compound, case, functional, remark, result
"associated pair of B-on-Al and Sc-on-Al defects in wurtzite AlN, located at the 180° domain wall with wall plane (11-20)", "armchair wall between inversion domains, defect charge 0, coordinates (0.333, 0.667, 0) and (-0.333, 0.333, -0.5) referred to the nonpolar parent cell, one complex in 107 Å² of wall", r2SCAN on r2SCAN+rVV10 geometries, not checked against measurements, binding energy to the wall (positive if they attract) 0.101 eV; size of its energy difference between the two domains 0.095 eV
amorphous InGaZnO4 (cooled at 270 K/ps), "O atom (bonded to 2 In, 1 Ga and 1 Zn; 3.65 Å from the defect) at an O vacancy holding two H (charge +2; as one H on metal and a hydroxyl; the missing O was bonded to 1 In, 1 Ga and 2 Zn; nearest metals Ga at 1.8 Å, In at 2.1 Å, Zn at 2.4 Å, Zn at 2.5 Å and In at 3.5 Å)", HSE06 on r2SCAN geometries, such values missed their lab check; a learned potential made the glass, quadrupole coupling C_Q of ¹⁷O 0.85 MHz